Relaxed structures from a DFT study of an adlayer of CN on Al-terminated Ni2Al3(10-11)

They can include metastable forms and reference structures, such as a clean host or a free molecule. Learned potentials proposed many of the starting structures, and made any amorphous part.

A slab (Al60C12N12Ni30), relaxed in rev-vdW-DF2 with the first 50 atoms held:
114
Lattice="11.7163 0 0 -5.5533 10.3166 0 0 0 25" pbc="T T F"
Al 5.361 1.13 6
Al 1.908 3.193 6
Al -1.546 5.256 6
Al 6.716 7.32 6
Al 3.262 9.383 6
Al 2.685 0.572 6.107
Al 8.154 1.882 6.054
Al -0.769 2.635 6.107
Al 4.7 3.946 6.054
Al 7.493 4.698 6.107
Al 1.246 6.009 6.054
Al 4.039 6.762 6.107
Al -2.208 8.072 6.054
Al 0.585 8.825 6.107
Al 6.055 10.136 6.054
Ni 9.837 0.777 7.418
Ni 6.383 2.841 7.418
Ni 2.929 4.904 7.418
Ni -0.524 6.967 7.418
Ni -3.978 9.031 7.418
Ni 7.162 0.221 7.528
Ni 3.708 2.284 7.528
Ni 0.254 4.348 7.528
Ni -3.2 6.411 7.528
Ni 5.063 8.474 7.528
Al 2.598 0.427 8.839
Al -0.856 2.49 8.839
Al 7.407 4.553 8.839
Al 3.953 6.617 8.839
Al 0.499 8.68 8.839
Al 5.391 1.179 8.892
Al 8.184 1.932 8.946
Al 1.937 3.243 8.892
Al 4.73 3.995 8.946
Al -1.517 5.306 8.892
Al 1.276 6.059 8.946
Al 6.746 7.369 8.892
Al -2.178 8.122 8.946
Al 3.292 9.433 8.892
Al 6.085 10.185 8.946
Ni 7.074 0.074 10.257
Ni 3.62 2.138 10.257
Ni 0.166 4.201 10.257
Ni -3.287 6.264 10.257
Ni 4.975 8.328 10.257
Ni 0.945 1.582 10.366
Ni 9.207 3.645 10.366
Ni 5.753 5.708 10.366
Ni 2.299 7.771 10.366
Ni -1.155 9.835 10.366
Al -2.277 7.993 11.637
Al 6.011 10.043 11.621
Al 5.432 1.228 11.747
Al 8.099 1.795 11.706
Al -0.809 2.53 11.737
Al 1.968 3.322 11.704
Al 4.641 3.846 11.725
Al 7.406 4.549 11.679
Al -1.476 5.373 11.749
Al 1.194 5.922 11.707
Al 3.949 6.599 11.675
Al 0.506 8.738 11.742
Al 3.338 9.49 11.744
Al 2.627 0.489 11.771
Al 6.769 7.415 11.752
Ni 0.826 1.359 13.091
Ni 2.195 7.684 13.129
Ni -1.309 9.652 13.064
Ni 9.86 0.868 13.162
Ni 6.42 2.972 13.202
Ni 9.216 3.508 13.158
Ni 3.008 4.998 13.217
Ni 5.645 5.53 13.222
Ni -0.429 7.051 13.227
Ni -3.946 9.111 13.207
Al 2.046 3.043 14.246
Al 5.029 1.306 14.307
Al 7.661 4.84 14.384
Al 4.1 7.005 14.375
Al 5.783 9.826 14.403
Al -1.448 5.281 14.485
Al 6.756 7.338 14.502
Al -2.332 7.802 14.453
Al 3.107 9.52 14.502
Al 8.138 1.995 14.671
Al -0.757 2.321 14.694
Al 1.343 6.14 14.716
Al 0.353 8.773 14.704
Al 2.259 0.189 15.037
C 7.095 0.38 15.238
Al 4.976 4.381 15.296
N 3.203 1.765 15.368
C 3.91 2.803 15.409
N 5.884 0.176 15.565
C 0.83 4.465 15.581
N 0.662 3.272 15.714
C 0.286 0.144 16.186
C 7.039 4.311 16.21
C 3.985 6.201 16.196
C 9.75 2.135 16.288
C 0.921 7.699 16.294
C -2.36 9.228 16.286
C -1.635 5.149 16.435
C 3.675 9.189 16.369
C 6.795 7.309 16.458
N -1.876 8.165 16.453
N 8.656 2.024 16.719
N 1.321 6.756 16.876
N 1.058 0.603 16.951
N 6.24 3.859 16.952
N 4.016 5.305 16.963
N 3.964 9.059 17.495
N -1.764 5.049 17.593
N 6.874 7.328 17.623

A slab (Al60C13N13Ni30), relaxed in rev-vdW-DF2 with the first 50 atoms held:
116
Lattice="11.7163 0 0 -5.5533 10.3166 0 0 0 25" pbc="T T F"
Al 5.361 1.13 6
Al 1.908 3.193 6
Al -1.546 5.256 6
Al 6.716 7.32 6
Al 3.262 9.383 6
Al 2.685 0.572 6.107
Al 8.154 1.882 6.054
Al -0.769 2.635 6.107
Al 4.7 3.946 6.054
Al 7.493 4.698 6.107
Al 1.246 6.009 6.054
Al 4.039 6.762 6.107
Al -2.208 8.072 6.054
Al 0.585 8.825 6.107
Al 6.055 10.136 6.054
Ni 9.837 0.777 7.418
Ni 6.383 2.841 7.418
Ni 2.929 4.904 7.418
Ni -0.524 6.967 7.418
Ni -3.978 9.031 7.418
Ni 7.162 0.221 7.528
Ni 3.708 2.284 7.528
Ni 0.254 4.348 7.528
Ni -3.2 6.411 7.528
Ni 5.063 8.474 7.528
Al 2.598 0.427 8.839
Al -0.856 2.49 8.839
Al 7.407 4.553 8.839
Al 3.953 6.617 8.839
Al 0.499 8.68 8.839
Al 5.391 1.179 8.892
Al 8.184 1.932 8.946
Al 1.937 3.243 8.892
Al 4.73 3.995 8.946
Al -1.517 5.306 8.892
Al 1.276 6.059 8.946
Al 6.746 7.369 8.892
Al -2.178 8.122 8.946
Al 3.292 9.433 8.892
Al 6.085 10.185 8.946
Ni 7.074 0.074 10.257
Ni 3.62 2.138 10.257
Ni 0.166 4.201 10.257
Ni -3.287 6.264 10.257
Ni 4.975 8.328 10.257
Ni 0.945 1.582 10.366
Ni 9.207 3.645 10.366
Ni 5.753 5.708 10.366
Ni 2.299 7.771 10.366
Ni -1.155 9.835 10.366
Al 4.656 3.858 11.619
Al 2.587 0.401 11.668
Al 8.09 1.804 11.681
Al -0.851 2.485 11.661
Al 7.399 4.581 11.713
Al -1.436 5.369 11.71
Al 1.226 5.892 11.65
Al 6.782 7.426 11.749
Al -2.271 8.004 11.684
Al 3.307 9.497 11.721
Al 5.972 10.038 11.699
Al 5.403 1.236 11.758
Al 1.989 3.283 11.756
Al 4 6.675 11.787
Al 0.504 8.718 11.757
Ni 2.196 7.601 12.991
Ni 9.87 0.888 13.147
Ni 0.85 1.421 13.16
Ni 6.447 2.897 13.161
Ni 9.17 3.626 13.152
Ni 5.617 5.503 13.153
Ni -4 9.15 13.217
Ni -1.244 9.618 13.24
Ni 3.028 4.961 13.261
Ni -0.483 7.024 13.262
C -2.85 5.314 13.984
N -2.157 6.414 14.166
Al 3.427 9.242 14.283
Al 2.765 0.668 14.37
Al -0.787 2.604 14.409
Al 4.565 3.626 14.383
Al 6.49 7.375 14.371
Al 5.488 1.035 14.488
Al 1.774 3.307 14.491
Al 1.303 5.968 14.455
Al 8.193 1.91 14.646
Al 7.167 4.629 14.721
Al -2.644 8.117 14.889
Al 0.417 8.599 14.866
Al 0.258 0.098 15.128
Al -0.967 5.071 15.084
Al 3.874 6.163 15.214
C 7.199 0.287 15.275
N 4.758 7.795 15.332
C 5.168 8.979 15.386
N 2.009 9.398 15.501
C 4.678 2.457 16.002
N 7.53 7.183 15.992
C -0.77 1.793 16.238
C 2.298 0.209 16.25
C 7.793 3.523 16.25
C 1.932 6.447 16.293
C 1.897 3.29 16.445
C -1.32 8.255 16.372
N 5.003 1.46 16.559
C 4.934 5.246 16.613
N 8.233 2.51 16.673
N -0.261 8.446 16.843
N 11.201 0.881 16.945
C -1.378 5.2 16.966
N 2.646 6.821 17.152
C 7.59 7.164 17.194
N -3.445 10.086 17.325
N 5.692 4.827 17.399
N 1.988 3.393 17.605
N -1.565 5.229 18.117

A slab (Al60C13N13Ni30), relaxed in rev-vdW-DF2 with the first 50 atoms held:
116
Lattice="11.7163 0 0 -5.5533 10.3166 0 0 0 25" pbc="T T F"
Al 5.361 1.13 6
Al 1.908 3.193 6
Al -1.546 5.256 6
Al 6.716 7.32 6
Al 3.262 9.383 6
Al 2.685 0.572 6.107
Al 8.154 1.882 6.054
Al -0.769 2.635 6.107
Al 4.7 3.946 6.054
Al 7.493 4.698 6.107
Al 1.246 6.009 6.054
Al 4.039 6.762 6.107
Al -2.208 8.072 6.054
Al 0.585 8.825 6.107
Al 6.055 10.136 6.054
Ni 9.837 0.777 7.418
Ni 6.383 2.841 7.418
Ni 2.929 4.904 7.418
Ni -0.524 6.967 7.418
Ni -3.978 9.031 7.418
Ni 7.162 0.221 7.528
Ni 3.708 2.284 7.528
Ni 0.254 4.348 7.528
Ni -3.2 6.411 7.528
Ni 5.063 8.474 7.528
Al 2.598 0.427 8.839
Al -0.856 2.49 8.839
Al 7.407 4.553 8.839
Al 3.953 6.617 8.839
Al 0.499 8.68 8.839
Al 5.391 1.179 8.892
Al 8.184 1.932 8.946
Al 1.937 3.243 8.892
Al 4.73 3.995 8.946
Al -1.517 5.306 8.892
Al 1.276 6.059 8.946
Al 6.746 7.369 8.892
Al -2.178 8.122 8.946
Al 3.292 9.433 8.892
Al 6.085 10.185 8.946
Ni 7.074 0.074 10.257
Ni 3.62 2.138 10.257
Ni 0.166 4.201 10.257
Ni -3.287 6.264 10.257
Ni 4.975 8.328 10.257
Ni 0.945 1.582 10.366
Ni 9.207 3.645 10.366
Ni 5.753 5.708 10.366
Ni 2.299 7.771 10.366
Ni -1.155 9.835 10.366
Al 4.657 3.865 11.627
Al 2.593 0.405 11.676
Al 8.086 1.807 11.692
Al -0.841 2.472 11.676
Al 7.391 4.584 11.717
Al -1.437 5.368 11.701
Al 1.222 5.883 11.654
Al 6.787 7.439 11.74
Al -2.264 8.014 11.691
Al 0.498 8.713 11.737
Al 3.301 9.511 11.707
Al 5.973 10.045 11.72
Al 5.414 1.226 11.752
Al 1.982 3.276 11.764
Al 3.981 6.69 11.766
Ni 2.157 7.62 13
Ni 5.581 5.552 13.14
Ni 9.843 0.88 13.169
Ni 0.861 1.402 13.216
Ni 6.458 2.907 13.187
Ni 9.186 3.62 13.154
Ni 3.029 4.975 13.216
Ni -0.48 6.991 13.248
Ni -3.982 9.185 13.232
Ni -1.185 9.628 13.234
C -2.841 5.3 13.998
N -2.134 6.389 14.183
Al 3.384 9.189 14.255
Al 2.919 0.842 14.353
Al -0.774 2.59 14.418
Al 4.471 3.457 14.381
Al 6.472 7.453 14.355
Al 5.54 1.072 14.461
Al 1.767 3.332 14.493
Al 1.347 5.968 14.473
Al 8.192 2.062 14.696
Al 7.112 4.715 14.673
Al -2.593 8.136 14.781
Al 0.457 8.569 14.806
Al -0.931 5.066 15.105
Al 3.967 6.177 15.112
Al 0.338 0.117 15.289
N 4.648 7.903 15.322
C 5.17 9.049 15.352
C 7.644 0.379 15.465
N 1.985 9.485 15.624
N 7.394 7.063 15.979
C 2.383 0.289 16.209
C -0.837 1.816 16.247
C 4.746 4.326 16.2
C 7.687 3.685 16.281
C 2.024 6.457 16.278
C 5.256 1.205 16.412
C 1.895 3.254 16.446
C -1.376 8.23 16.356
N 8.228 2.749 16.748
N -0.268 8.321 16.731
N 4.851 5.324 16.824
N 10.991 0.947 17.038
C -1.309 5.192 16.993
N -3.895 10.076 16.977
N 2.637 6.897 17.182
C 7.562 6.987 17.163
N 5.08 1.361 17.558
N 1.983 3.272 17.612
N -1.45 5.213 18.15

A slab (Al60C13N13Ni30), relaxed in rev-vdW-DF2 with the first 50 atoms held:
116
Lattice="11.7163 0 0 -5.5533 10.3166 0 0 0 25" pbc="T T F"
Al 5.361 1.13 6
Al 1.908 3.193 6
Al -1.546 5.256 6
Al 6.716 7.32 6
Al 3.262 9.383 6
Al 2.685 0.572 6.107
Al 8.154 1.882 6.054
Al -0.769 2.635 6.107
Al 4.7 3.946 6.054
Al 7.493 4.698 6.107
Al 1.246 6.009 6.054
Al 4.039 6.762 6.107
Al -2.208 8.072 6.054
Al 0.585 8.825 6.107
Al 6.055 10.136 6.054
Ni 9.837 0.777 7.418
Ni 6.383 2.841 7.418
Ni 2.929 4.904 7.418
Ni -0.524 6.967 7.418
Ni -3.978 9.031 7.418
Ni 7.162 0.221 7.528
Ni 3.708 2.284 7.528
Ni 0.254 4.348 7.528
Ni -3.2 6.411 7.528
Ni 5.063 8.474 7.528
Al 2.598 0.427 8.839
Al -0.856 2.49 8.839
Al 7.407 4.553 8.839
Al 3.953 6.617 8.839
Al 0.499 8.68 8.839
Al 5.391 1.179 8.892
Al 8.184 1.932 8.946
Al 1.937 3.243 8.892
Al 4.73 3.995 8.946
Al -1.517 5.306 8.892
Al 1.276 6.059 8.946
Al 6.746 7.369 8.892
Al -2.178 8.122 8.946
Al 3.292 9.433 8.892
Al 6.085 10.185 8.946
Ni 7.074 0.074 10.257
Ni 3.62 2.138 10.257
Ni 0.166 4.201 10.257
Ni -3.287 6.264 10.257
Ni 4.975 8.328 10.257
Ni 0.945 1.582 10.366
Ni 9.207 3.645 10.366
Ni 5.753 5.708 10.366
Ni 2.299 7.771 10.366
Ni -1.155 9.835 10.366
Al 4.655 3.863 11.619
Al 2.582 0.395 11.655
Al 8.086 1.81 11.681
Al -0.842 2.492 11.68
Al 7.405 4.584 11.722
Al -1.436 5.367 11.708
Al 1.226 5.889 11.653
Al 6.782 7.43 11.749
Al -2.273 8.004 11.682
Al 3.301 9.495 11.724
Al 5.964 10.043 11.701
Al 5.402 1.241 11.751
Al 1.992 3.276 11.759
Al 3.999 6.674 11.776
Al 0.505 8.712 11.754
Ni 2.205 7.6 12.987
Ni 9.847 0.886 13.136
Ni 0.854 1.41 13.166
Ni 6.44 2.908 13.163
Ni 9.186 3.613 13.187
Ni 3.017 4.966 13.249
Ni 5.612 5.519 13.154
Ni -4.007 9.161 13.219
Ni -1.239 9.621 13.223
Ni -0.486 7.018 13.271
C 8.854 5.31 13.988
N -2.169 6.409 14.153
Al 2.792 0.681 14.343
Al 3.414 9.242 14.297
Al 4.55 3.641 14.381
Al 6.461 7.415 14.373
Al 5.482 1.046 14.47
Al -0.8 2.497 14.476
Al 1.716 3.341 14.487
Al 1.312 6 14.472
Al 8.163 1.916 14.657
Al 7.148 4.657 14.733
Al -2.651 8.111 14.842
Al 0.383 8.611 14.875
Al -0.949 5.006 14.992
Al 0.234 0.141 15.174
Al 3.875 6.197 15.169
C 7.175 0.29 15.273
N 4.735 7.837 15.337
C 5.156 9.02 15.428
N 1.982 9.399 15.499
C 4.635 2.456 15.986
N 7.499 7.159 15.98
C 2.228 0.267 16.226
N -0.718 1.631 16.202
C 7.743 3.537 16.26
C 1.934 6.474 16.307
C 1.907 3.294 16.437
C -1.39 8.31 16.375
N 4.926 1.444 16.535
C 4.893 5.274 16.597
N 8.14 2.506 16.679
N -0.332 8.498 16.85
C -1.346 5.16 16.88
N -4.121 10.197 17.008
N 2.601 6.856 17.198
C 7.639 7.165 17.174
C 10.771 1.502 17.377
N 5.632 4.835 17.391
N 2.033 3.363 17.596
N -1.529 5.217 18.03

A slab (Al60C13N13Ni30), relaxed in rev-vdW-DF2 with the first 50 atoms held:
116
Lattice="11.7163 0 0 -5.5533 10.3166 0 0 0 25" pbc="T T F"
Al 5.361 1.13 6
Al 1.908 3.193 6
Al -1.546 5.256 6
Al 6.716 7.32 6
Al 3.262 9.383 6
Al 2.685 0.572 6.107
Al 8.154 1.882 6.054
Al -0.769 2.635 6.107
Al 4.7 3.946 6.054
Al 7.493 4.698 6.107
Al 1.246 6.009 6.054
Al 4.039 6.762 6.107
Al -2.208 8.072 6.054
Al 0.585 8.825 6.107
Al 6.055 10.136 6.054
Ni 9.837 0.777 7.418
Ni 6.383 2.841 7.418
Ni 2.929 4.904 7.418
Ni -0.524 6.967 7.418
Ni -3.978 9.031 7.418
Ni 7.162 0.221 7.528
Ni 3.708 2.284 7.528
Ni 0.254 4.348 7.528
Ni -3.2 6.411 7.528
Ni 5.063 8.474 7.528
Al 2.598 0.427 8.839
Al -0.856 2.49 8.839
Al 7.407 4.553 8.839
Al 3.953 6.617 8.839
Al 0.499 8.68 8.839
Al 5.391 1.179 8.892
Al 8.184 1.932 8.946
Al 1.937 3.243 8.892
Al 4.73 3.995 8.946
Al -1.517 5.306 8.892
Al 1.276 6.059 8.946
Al 6.746 7.369 8.892
Al -2.178 8.122 8.946
Al 3.292 9.433 8.892
Al 6.085 10.185 8.946
Ni 7.074 0.074 10.257
Ni 3.62 2.138 10.257
Ni 0.166 4.201 10.257
Ni -3.287 6.264 10.257
Ni 4.975 8.328 10.257
Ni 0.945 1.582 10.366
Ni 9.207 3.645 10.366
Ni 5.753 5.708 10.366
Ni 2.299 7.771 10.366
Ni -1.155 9.835 10.366
Al 4.651 3.865 11.621
Al 2.579 0.395 11.65
Al 5.406 1.252 11.747
Al 8.091 1.814 11.691
Al -0.843 2.497 11.689
Al -1.439 5.363 11.711
Al 1.22 5.894 11.651
Al 6.79 7.434 11.717
Al -2.273 8.002 11.677
Al 0.504 8.706 11.744
Al 3.298 9.495 11.732
Al 5.964 10.046 11.691
Al 1.988 3.279 11.761
Al 7.418 4.607 11.753
Al 3.998 6.673 11.784
Ni 2.199 7.596 13
Ni 9.867 0.871 13.149
Ni 5.605 5.504 13.148
Ni 0.85 1.413 13.162
Ni 6.449 2.923 13.182
Ni 9.178 3.615 13.202
Ni -4.005 9.16 13.207
Ni -1.243 9.638 13.196
Ni 3.005 4.965 13.265
Ni -0.512 7.022 13.264
C 8.81 5.317 13.997
N -2.219 6.419 14.153
Al 2.78 0.689 14.336
Al 6.422 7.434 14.29
Al 3.486 9.219 14.306
Al 5.493 1.03 14.448
Al 4.56 3.646 14.383
Al -0.805 2.493 14.497
Al 1.719 3.328 14.493
Al 1.27 5.976 14.459
Al 8.158 1.897 14.641
Al 0.448 8.621 14.81
Al 7.11 4.742 14.901
Al -2.525 8.194 14.851
Al -0.998 5.004 14.993
Al 0.2 0.11 15.142
C 7.161 0.255 15.25
Al 3.829 6.147 15.235
N 4.688 7.794 15.36
C 5.239 8.915 15.505
N 2.039 9.39 15.486
C 4.598 2.396 15.941
N 7.125 6.39 16.019
C -3.938 7.381 16.138
C 2.208 0.253 16.202
N -0.722 1.594 16.208
C 7.697 3.451 16.301
C 1.87 6.465 16.299
C -1.198 8.369 16.338
C 1.859 3.289 16.446
N 4.899 1.393 16.502
N 8.121 2.412 16.668
C 4.719 5.133 16.684
C -1.483 5.227 16.862
N -0.198 8.555 16.927
N -4.108 10.172 17.011
N 2.557 6.846 17.176
C 10.76 1.436 17.377
N 5.328 4.584 17.517
N 1.92 3.362 17.611
N -1.829 5.403 17.961

A slab (Al60C14N14Ni30), relaxed in rev-vdW-DF2 with the first 50 atoms held:
118
Lattice="11.7163 0 0 -5.5533 10.3166 0 0 0 25" pbc="T T F"
Al 5.361 1.13 6
Al 1.908 3.193 6
Al -1.546 5.256 6
Al 6.716 7.32 6
Al 3.262 9.383 6
Al 2.685 0.572 6.107
Al 8.154 1.882 6.054
Al -0.769 2.635 6.107
Al 4.7 3.946 6.054
Al 7.493 4.698 6.107
Al 1.246 6.009 6.054
Al 4.039 6.762 6.107
Al -2.208 8.072 6.054
Al 0.585 8.825 6.107
Al 6.055 10.136 6.054
Ni 9.837 0.777 7.418
Ni 6.383 2.841 7.418
Ni 2.929 4.904 7.418
Ni -0.524 6.967 7.418
Ni -3.978 9.031 7.418
Ni 7.162 0.221 7.528
Ni 3.708 2.284 7.528
Ni 0.254 4.348 7.528
Ni -3.2 6.411 7.528
Ni 5.063 8.474 7.528
Al 2.598 0.427 8.839
Al -0.856 2.49 8.839
Al 7.407 4.553 8.839
Al 3.953 6.617 8.839
Al 0.499 8.68 8.839
Al 5.391 1.179 8.892
Al 8.184 1.932 8.946
Al 1.937 3.243 8.892
Al 4.73 3.995 8.946
Al -1.517 5.306 8.892
Al 1.276 6.059 8.946
Al 6.746 7.369 8.892
Al -2.178 8.122 8.946
Al 3.292 9.433 8.892
Al 6.085 10.185 8.946
Ni 7.074 0.074 10.257
Ni 3.62 2.138 10.257
Ni 0.166 4.201 10.257
Ni -3.287 6.264 10.257
Ni 4.975 8.328 10.257
Ni 0.945 1.582 10.366
Ni 9.207 3.645 10.366
Ni 5.753 5.708 10.366
Ni 2.299 7.771 10.366
Ni -1.155 9.835 10.366
Al 4.631 3.863 11.634
Al 1.219 5.924 11.642
Al 3.318 9.539 11.65
Al 5.413 1.249 11.733
Al 8.114 1.815 11.666
Al 7.462 4.575 11.727
Al -1.449 5.378 11.721
Al 6.792 7.409 11.708
Al -2.265 8.011 11.707
Al 0.48 8.712 11.65
Al 6 10.046 11.669
Al 2.607 0.493 11.803
Al -0.784 2.546 11.786
Al 1.961 3.301 11.759
Al 4.01 6.693 11.82
Ni 5.689 5.513 13.032
Ni 2.213 7.717 12.974
Ni 9.999 0.829 13.207
Ni 6.447 2.919 13.197
Ni 9.154 3.446 13.204
Ni 2.933 4.956 13.177
Ni -0.404 7.13 13.21
Ni -4.075 9.19 13.24
Ni -1.294 9.697 13.227
Ni 0.775 1.304 13.582
C 5.901 9.925 13.979
Al 3.504 9.245 14.235
Al 6.063 7.385 14.297
Al 5.393 1.17 14.433
Al 4.641 3.896 14.428
Al -1.569 5.414 14.353
Al 0.79 8.962 14.439
Al 8.063 1.648 14.524
Al 1.318 6.088 14.461
Al 1.939 3.212 14.582
Al 7.432 4.614 14.616
C -3.25 6.445 14.734
N -3.797 7.608 14.745
Al 2.725 0.539 14.827
Al -0.906 2.483 14.819
Al -1.902 8.101 14.874
N 5.265 9.003 14.95
C -0.843 4.119 15.991
N 4.413 1.149 16.091
C 2.07 9.019 16.082
C 4.849 4.184 16.363
N -1.036 5.212 16.404
C 1.543 6.366 16.419
C -3.795 9.949 16.387
C 7.681 1.772 16.455
C 10.589 1.464 16.555
C 1.902 3.32 16.63
C 7.545 4.896 16.573
N 3.137 9.07 16.602
C -1.316 8.239 16.735
Al 5.152 9.177 16.894
N -4.637 9.41 16.998
C 4.224 1.155 17.276
N 10.517 0.664 17.409
N 4.682 4.341 17.519
N 1.874 6.289 17.549
N 7.303 1.781 17.561
N 7.633 5.366 17.64
N 2.094 3.622 17.762
N -0.769 8.337 17.762
N 4.87 7.711 18.129
Al 3.172 5.133 18.194
C 4.337 6.791 18.609

A slab (Al60C14N14Ni30), relaxed in rev-vdW-DF2 with the first 50 atoms held:
118
Lattice="11.7163 0 0 -5.5533 10.3166 0 0 0 25" pbc="T T F"
Al 5.361 1.13 6
Al 1.908 3.193 6
Al -1.546 5.256 6
Al 6.716 7.32 6
Al 3.262 9.383 6
Al 2.685 0.572 6.107
Al 8.154 1.882 6.054
Al -0.769 2.635 6.107
Al 4.7 3.946 6.054
Al 7.493 4.698 6.107
Al 1.246 6.009 6.054
Al 4.039 6.762 6.107
Al -2.208 8.072 6.054
Al 0.585 8.825 6.107
Al 6.055 10.136 6.054
Ni 9.837 0.777 7.418
Ni 6.383 2.841 7.418
Ni 2.929 4.904 7.418
Ni -0.524 6.967 7.418
Ni -3.978 9.031 7.418
Ni 7.162 0.221 7.528
Ni 3.708 2.284 7.528
Ni 0.254 4.348 7.528
Ni -3.2 6.411 7.528
Ni 5.063 8.474 7.528
Al 2.598 0.427 8.839
Al -0.856 2.49 8.839
Al 7.407 4.553 8.839
Al 3.953 6.617 8.839
Al 0.499 8.68 8.839
Al 5.391 1.179 8.892
Al 8.184 1.932 8.946
Al 1.937 3.243 8.892
Al 4.73 3.995 8.946
Al -1.517 5.306 8.892
Al 1.276 6.059 8.946
Al 6.746 7.369 8.892
Al -2.178 8.122 8.946
Al 3.292 9.433 8.892
Al 6.085 10.185 8.946
Ni 7.074 0.074 10.257
Ni 3.62 2.138 10.257
Ni 0.166 4.201 10.257
Ni -3.287 6.264 10.257
Ni 4.975 8.328 10.257
Ni 0.945 1.582 10.366
Ni 9.207 3.645 10.366
Ni 5.753 5.708 10.366
Ni 2.299 7.771 10.366
Ni -1.155 9.835 10.366
Al 4.645 3.857 11.649
Al 1.179 5.936 11.636
Al 6.006 10.093 11.558
Al 2.661 0.533 11.69
Al 5.426 1.218 11.747
Al 8.104 1.791 11.666
Al 4.018 6.639 11.667
Al -2.247 7.961 11.684
Al 3.317 9.48 11.74
Al -0.861 2.554 11.821
Al 1.956 3.322 11.761
Al 7.395 4.595 11.779
Al -1.487 5.318 11.778
Al 0.562 8.748 11.831
Al 6.787 7.4 11.864
Ni -3.868 9.236 13.002
Ni 9.025 3.508 13.132
Ni 2.391 7.5 13.066
Ni 0.813 1.459 13.167
Ni 6.406 2.848 13.235
Ni 5.487 5.53 13.206
Ni -0.489 7.038 13.165
Ni -1.282 9.648 13.218
Ni 9.87 0.749 13.253
Ni 2.949 5.024 13.287
C 4.225 6.947 13.816
Al 5.894 9.406 14.084
Al 4.504 3.622 14.429
Al -1.977 5.573 14.375
Al 1.091 5.952 14.445
Al 2.633 0.616 14.5
Al 5.362 1.069 14.498
Al 1.827 3.208 14.519
Al 3.279 9.197 14.451
Al 8.133 1.769 14.552
Al 7.245 4.417 14.782
N 4.685 7.852 14.798
Al -2.937 8.157 14.818
Al 0.011 8.518 14.879
Al -0.74 1.916 14.976
C 7.873 6.297 15.055
N 7.382 7.239 15.808
C -1.029 3.673 15.891
C 1.602 8.971 15.969
N -1.254 4.819 16.066
C 11.236 0.391 16.336
N 5.541 0.955 16.346
C -1.646 8.088 16.345
C 2.49 0.324 16.445
C 4.53 3.81 16.386
C 1.412 6.191 16.393
Al 5.7 7.695 16.392
N 2.687 9.211 16.379
C 8.572 1.75 16.481
C 1.585 3.149 16.561
N 5.772 9.568 16.626
C 7.256 4.325 16.765
N -0.727 8.063 17.079
C 5.611 0.924 17.531
N 9.117 1.694 17.516
N 4.287 3.891 17.537
N 1.701 6.1 17.534
N 2.355 0.164 17.594
N 1.664 3.389 17.72
N 7.264 4.633 17.891
N 4.876 7.002 17.947
Al 2.837 4.79 18.206
C 4.185 6.303 18.576

A slab (Al60C14N14Ni30), relaxed in rev-vdW-DF2 with the first 50 atoms held:
118
Lattice="11.7163 0 0 -5.5533 10.3166 0 0 0 25" pbc="T T F"
Al 5.361 1.13 6
Al 1.908 3.193 6
Al -1.546 5.256 6
Al 6.716 7.32 6
Al 3.262 9.383 6
Al 2.685 0.572 6.107
Al 8.154 1.882 6.054
Al -0.769 2.635 6.107
Al 4.7 3.946 6.054
Al 7.493 4.698 6.107
Al 1.246 6.009 6.054
Al 4.039 6.762 6.107
Al -2.208 8.072 6.054
Al 0.585 8.825 6.107
Al 6.055 10.136 6.054
Ni 9.837 0.777 7.418
Ni 6.383 2.841 7.418
Ni 2.929 4.904 7.418
Ni -0.524 6.967 7.418
Ni -3.978 9.031 7.418
Ni 7.162 0.221 7.528
Ni 3.708 2.284 7.528
Ni 0.254 4.348 7.528
Ni -3.2 6.411 7.528
Ni 5.063 8.474 7.528
Al 2.598 0.427 8.839
Al -0.856 2.49 8.839
Al 7.407 4.553 8.839
Al 3.953 6.617 8.839
Al 0.499 8.68 8.839
Al 5.391 1.179 8.892
Al 8.184 1.932 8.946
Al 1.937 3.243 8.892
Al 4.73 3.995 8.946
Al -1.517 5.306 8.892
Al 1.276 6.059 8.946
Al 6.746 7.369 8.892
Al -2.178 8.122 8.946
Al 3.292 9.433 8.892
Al 6.085 10.185 8.946
Ni 7.074 0.074 10.257
Ni 3.62 2.138 10.257
Ni 0.166 4.201 10.257
Ni -3.287 6.264 10.257
Ni 4.975 8.328 10.257
Ni 0.945 1.582 10.366
Ni 9.207 3.645 10.366
Ni 5.753 5.708 10.366
Ni 2.299 7.771 10.366
Ni -1.155 9.835 10.366
Al 8.135 1.748 11.65
Al 1.208 5.87 11.627
Al -2.315 8.034 11.645
Al 0.443 8.625 11.614
Al 2.574 0.435 11.661
Al 5.441 1.24 11.717
Al 4.645 3.875 11.651
Al 7.435 4.545 11.687
Al -1.481 5.361 11.707
Al 6.009 10.061 11.663
Al -0.817 2.52 11.753
Al 1.994 3.294 11.75
Al 4.031 6.7 11.835
Al 6.758 7.394 11.779
Al 3.249 9.443 11.895
Ni 2.104 7.551 13.009
Ni 9.148 3.392 13.135
Ni 5.748 5.503 13.09
Ni -1.218 9.783 13.133
Ni 0.84 1.521 13.217
Ni 6.443 2.869 13.159
Ni 2.962 5.047 13.218
Ni -3.924 9.184 13.191
Ni 9.976 0.751 13.285
Ni -0.711 7.143 13.335
C -2.424 6.827 14.161
Al 0.723 8.997 14.202
C 4.679 9.405 14.18
Al 2.866 0.979 14.301
Al 4.602 3.802 14.436
Al -1.514 5.134 14.398
N -3.4 7.664 14.403
Al 5.44 1.21 14.535
Al 8.075 1.606 14.469
Al 1.754 3.399 14.451
Al 7.485 4.449 14.472
Al 1.117 6.037 14.507
N 5.854 8.812 14.457
Al 6.494 7.068 14.7
Al -0.95 2.476 14.797
Al 3.305 8.197 14.903
Al 0.382 0.111 15.075
Al -1.907 8.712 15.155
C 1.584 9.2 15.982
C 2.374 0.138 16.071
C -1.127 3.976 16.189
C 7.362 5.465 16.2
N 4.214 7.141 16.246
N 5.25 0.96 16.376
C 10.839 1.202 16.419
C 8.113 2.092 16.384
C 1.874 3.141 16.442
C 4.872 3.876 16.426
C 1.199 6.17 16.522
N -1.491 5.04 16.552
N 7.047 6.514 16.639
N 2.593 9.282 16.598
N 11.108 0.173 16.935
C -1.284 8.159 16.907
N -3.578 9.853 17.015
C 4.052 6.584 17.264
N 8.104 2.563 17.455
C 5.1 0.906 17.552
N 2.069 3.338 17.597
N 4.71 4.019 17.59
N 1.54 5.973 17.636
Al 3.079 4.912 17.886
N -0.881 7.85 17.956
